α-cristobalite SiO2(101) with 4.9 single silanols per nm², surface Si atom (bonded to 3 O, and to O of the adsorbate; 1.9 Å below the adsorbate-free surface's top heavy atom) beside reacted COF2 (turned into CHF2O2 (with OH from the slab, on Si)), coverage 0.61 per nm² by r2SCAN ΔSCF on r2SCAN+rVV10 geometries (remark: its lab check passed, but had no case like this; other products may be lower) -> Si 2p3/2 binding energy (referenced to the vacuum level of the adsorbate-free surface, calibrated to one measured line) 108.88 eV, Si 2p3/2 chemical shift referenced to the substrate's own Si 2p3/2 line 0.23 eV, initial-state contribution to the Si 2p3/2 core-level shift relative to the substrate peak 0.21 eV, relaxation contribution to the Si 2p3/2 chemical shift with respect to the substrate peak 0.02 eV
NiSi(010) (clean surface, Pnma indexing, b = shortest axis), surface Si atom (bonded to 4 Ni and Si, and to C of the adsorbate; 0.2 Å above the adsorbate-free surface's top heavy atom; one of 2 alike) beside intact adsorbed NiCp2, coverage 0.89 per nm² by PBEsol ΔSCF on r2SCAN+rVV10 geometries (remark: its lab check passed, but had no case like this; the thin slab distorts; the surface is metastable, as it has a lower form; partly dissociated, with a bond stretched by over 18%) -> binding energy Eb of the silicon 2p3/2 level with respect to the Fermi energy after calibration to one experimental line 99.46 eV, Si 2p3/2 chemical shift referenced to the substrate's own Si 2p3/2 line -0.31 eV
clean Ir(111) surface, Si atom (in C6H14NSi; bonded to N, and to 3 Ir of the surface) of reacted SiH3(NiPr2) (split into C6H14NSi (on Ir) and 3 × H (on Ir)), coverage 0.98 per nm² by RPBE ΔSCF on r2SCAN+rVV10 geometries (remark: its lab check passed, but had no case like this; other products may be lower) -> binding energy Eb of the silicon 2p3/2 level with respect to the Fermi energy after calibration to one experimental line 99.75 eV
bare CoSi2(111), ending in a Si-Co-Si trilayer, surface Si atom (bonded to 3 Co, and to N of the adsorbate; 0.1 Å above the adsorbate-free surface's top heavy atom) beside intact adsorbed SiH3(NEt2), coverage 0.91 per nm² by r2SCAN ΔSCF on r2SCAN+rVV10 geometries (remark: its lab check passed, but had no case like this; at best metastable, as a reacted form is lower) -> binding energy Eb of the silicon 2p3/2 level with respect to the Fermi energy after calibration to one experimental line 99.33 eV, Si 2p3/2 chemical shift referenced to the substrate's own Si 2p3/2 line -0.06 eV, initial-state contribution to the Si 2p3/2 core-level shift relative to the substrate peak 0.10 eV, relaxation contribution to the Si 2p3/2 chemical shift with respect to the substrate peak -0.16 eV
bare (001) surface of C54-TiSi2, surface Si atom (bonded to 2 Si and 4 Ti, and to C of the adsorbate; 0.1 Å above the adsorbate-free surface's top heavy atom) beside intact adsorbed pyrrole, coverage 0.64 per nm² by RPBE ΔSCF on r2SCAN+rVV10 geometries (remark: its lab check passed, but had no case like this; the thin slab distorts; the surface is metastable, as it has a lower form) -> binding energy Eb of the silicon 2p3/2 level with respect to the Fermi energy after calibration to one experimental line 99.35 eV, Si 2p3/2 chemical shift referenced to the substrate's own Si 2p3/2 line 0.27 eV
H-terminated Si(100)-(2×1) (one H per dimer atom), surface Si atom (bonded to H and Si, and to 2 C of the adsorbate; 2.4 Å above the adsorbate-free surface's top heavy atom) beside reacted InMe3 (split into CH3In (on Si) and 2 × CH3 (on Si)), coverage 0.85 per nm² by HSE06 ΔSCF on r2SCAN+rVV10 geometries (remark: its lab check passed, but had no case like this; other products may be lower) -> Si 2p3/2 binding energy (referenced to the vacuum level of the adsorbate-free surface, calibrated to one measured line) 104.87 eV, Si 2p3/2 chemical shift referenced to the substrate's own Si 2p3/2 line 0.96 eV
β-Si3N4(0001) with 6.0 NH2 and 6.0 NH per nm², Si atom (in C2H7NSi; bonded to H and N, and to 2 N of the surface) of the adsorbed product of the step N-H* + N-SiH(NMe2)2* → (N)2SiH(NMe2)* + HNMe2 (earlier: SiH(NMe2)3 binds at N-H and loses NMe2 as HNMe2), coverage 0.67 per nm² by HSE06 ΔSCF on r2SCAN+rVV10 geometries (remark: its lab check passed, but had no case like this; the product may have lower forms) -> Si 2p3/2 binding energy (referenced to the vacuum level of the adsorbate-free surface, calibrated to one measured line) 104.86 eV, Si 2p3/2 chemical shift referenced to the substrate's own Si 2p3/2 line 0.18 eV
Si0.5Ge0.5(100)-p(2×2) (clean, asymmetric-dimer model), surface Si atom (bonded to 2 Si and Ge, and to N of the adsorbate; 0.6 Å below the adsorbate-free surface's top heavy atom) beside intact adsorbed pyridine, coverage 0.82 per nm² by HSE06 ΔSCF on r2SCAN+rVV10 geometries (remark: one random arrangement of the alloy) -> Si 2p3/2 binding energy (referenced to the vacuum level of the adsorbate-free surface, calibrated to one measured line) 104.83 eV, Si 2p3/2 chemical shift referenced to the substrate's own Si 2p3/2 line 0.60 eV